When Ba₃FInO₄ [I4/mcm, #140] is calculated with SevenNet-l3i5 (machine-learned potential) (remark: without LO-TO splitting), the maximum zone-center phonon frequency (no LO-TO splitting) is 577 cm⁻¹.
When AgNiTi₄ [P4/mmm, #123] is calculated with PET-OMat-S (machine-learned potential), the average volume per atom is 16 A^3/atom.
We ran mBJ on LiSe₂V [R3m, #160] and found that its harmonic mean of the directional hole effective masses is 1.466 m₀.
We ran HSE06 hybrid DFT on TaNb6WC4 [P3m1] (+1% biaxial strain in the (0001) plane, other dimensions held) and found that its D(E) averaged from about 0.4 eV below to about 0.4 eV above EF is 0.291 states/eV per atom, its strain energy is 5.358 meV/atom and its mean in-plane stress (negative in compression) is 6.122 GPa.
We ran r2SCAN meta-GGA on CdGeK₂SSe₃ [Cmm2, #35] and found that its formation energy is -1.0 eV/atom.
When Co₂Cu₃Ni₆Ru₄ [C2/m, #12] (-2.25% uniaxial strain along [010]) is calculated with N12, the calculated bandgap is 0.0 eV.
We ran B3PW91 on C₂CdMgO₆ [R-3, #148] (on the lattice of MgFeC2O6) and found that its calculated bandgap is 6.4 eV.
When CrIr3 [Pm-3m] (+1.5% shear strain between [110] and [001]) is calculated with OFR2, the D(E) averaged from about 0.2 eV below to about 0.2 eV above EF is 0.705 states/eV per atom, the ⟨vF⟩ is 5.794 10⁵ m/s, the near-EF spin polarization is 40.34 %, the largest atomic spin magnetic moment is 1.924 μ_B, the strain energy is 2.681 meV/atom and the shear stress component is 4.184 GPa.
When Ba4SbTe2Cl [I4/mmm] is calculated with DFT (PBEsol), the harmonic mean of the directional hole effective masses is 0.292 m₀, the Voigt–Reuss–Hill shear modulus is 16.69 GPa, the Young's modulus (Voigt–Reuss–Hill average) is 41.95 GPa, the stiffness matrix element C11 is 75.97 GPa and the stiffness matrix element C12 is 7.77 GPa.
When HgLi₂Se₃SiTe [P1, #1] (P1 order with 67% unlike pairs) is calculated with MACE-MPA-0 (machine-learned potential), the average volume per atom is 27 A^3/atom.
When Ba₂O₅Zr₂ [P4/mmm, #123] is calculated with SevenNet-0 (machine-learned potential), the formation energy is -2.9 eV/atom.
We ran SOGGA on C₁₀H₂₂MnN₄O₁₆P₄ [P-1, #2] and found that its largest atomic spin magnetic moment is 4.516 μ_B.
When Cd₆Co [R-3, #148] is calculated with DFT (PBEsol), the D(E) averaged from about 0.2 eV below to about 0.2 eV above EF is 0.585 states/eV per atom and the largest atomic spin magnetic moment is 0.834 μ_B.
We ran optB88-vdW on Nb2CSe2 [R-3m] (started as C2/m) and found that its D(E) averaged from about 0.2 eV below to about 0.2 eV above EF is 0.231 states/eV per atom and its energy difference ΔE with respect to the P-3m1 phase is 1.93 meV/atom.
We ran WC on NiScTi [P-62m, #189] and found that its D(E) averaged from about 0.2 eV below to about 0.2 eV above EF is 0.747 states/eV per atom.
When Rb2Sn2SbBi [P3m1] is calculated with SevenNet-l3i5 (machine-learned potential), the Voigt–Reuss–Hill shear modulus is 5.61 GPa, the Young's modulus (Voigt–Reuss–Hill average) is 14.49 GPa, the stiffness matrix element C11 is 18.38 GPa, the stiffness matrix element C12 is 7.59 GPa, the stiffness matrix element C13 is 7.91 GPa and the stiffness matrix element C33 is 21.41 GPa.
When CoTeY₃ [P2₁/m, #11] (+1.5% shear strain between [010] and [100]) is calculated with r2SCAN meta-GGA, the D(E) averaged from about 0.2 eV below to about 0.2 eV above EF is 0.635 states/eV per atom, the strain energy is 0.667 meV/atom and the shear stress component is 0.542 GPa.
We ran HSE06 hybrid DFT on AsBiCa₂Cd [Cmc2₁, #36] and found that its formation energy is -0.9 eV/atom.
We ran PBEsol+DMFT on Pt₂Se₁₀Sn₂V [P-3m1, #164] and found that its maximum long-time d-shell magnetic moment in the paramagnetic phase is 2.413 μ_B and its maximum equal-time d-shell moment is 2.846 μ_B.
When WMoRu5Ag [Amm2] is calculated with DFT (PBEsol), the average volume per atom is 14 A^3/atom.
We ran HSE12s on CrMo₂N₄Ru [P3m1, #156] (P3m1 order with 4% unlike pairs) and found that its D(E) averaged from about 0.4 eV below to about 0.4 eV above EF is 0.397 states/eV per atom.
We ran r2SCAN meta-GGA on CF₂Sc₂ [P-3m1, #164] and found that its effective mass of electrons is 0.63 m₀.
When TiSeS4 [P2/m] (-1.2% biaxial strain in the (100) plane) is calculated with DFT-LDA (remark: doubtful: it relaxed to a cell whose proportions differ from the given one's by over 8%), the average volume per atom is 18 A^3/atom.
When Ag2HgSiSTe3 [Cm] is calculated with HSE06 hybrid DFT, the average volume per atom is 30 A^3/atom.
When M'-YTaO4 [P2/c] (+3.6% shear strain between [100] and [010]) is calculated with BEEF-vdW, the strain energy is 3.182 meV/atom and the shear stress component is 2.219 GPa.
When Cr₇Ta [I4/mmm, #139] (at 6 GPa) is calculated with MACE-MPA-0 (machine-learned potential), the Voigt–Reuss–Hill shear modulus is 95.35 GPa, the Young's modulus (Voigt–Reuss–Hill average) is 251.5 GPa, the stiffness matrix element C11 is 344.8 GPa, the stiffness matrix element C12 is 215.9 GPa, the stiffness matrix element C13 is 132.7 GPa and the stiffness matrix element C33 is 428.0 GPa.
We ran DFT (PBEsol) on CsLaOTe [R3m, #160] and found that its harmonic mean of the directional hole effective masses is 0.466 m₀, its Voigt–Reuss–Hill shear modulus is 16.11 GPa, its Young's modulus (Voigt–Reuss–Hill average) is 42.49 GPa, its stiffness matrix element C11 is 76.96 GPa and its stiffness matrix element C12 is 38.84 GPa.
When V11Ni [Immm] is calculated with optB88-vdW, the D(E) averaged from about 0.4 eV below to about 0.4 eV above EF is 1.253 states/eV per atom.
When Br₆NbTl₂ [C2/m, #12] is calculated with LAK, the D(E) averaged from about 0.2 eV below to about 0.2 eV above EF is 1.100 states/eV per atom.
When Ni₃Pt [I4/mmm, #139] is calculated with r2SCAN meta-GGA, the B0 is 226 GPa.
We ran optPBE-vdW on Se₆SnTaZr [Cm, #8] (on the lattice of ZrTaSnS6) and found that its D(E) averaged from about 0.2 eV below to about 0.2 eV above EF is 0.249 states/eV per atom.
When HfSe₄Ta [P-3m1, #164] (+1.5% biaxial strain in the (0001) plane) is calculated with DFT-LDA, the D(E) averaged from about 0.2 eV below to about 0.2 eV above EF is 0.427 states/eV per atom.